r2SCAN+D3 run on Sr₂HgTaO₆(1 1̄ 2) slab [P1̄] finished: specific surface energy = 1.00 J/m2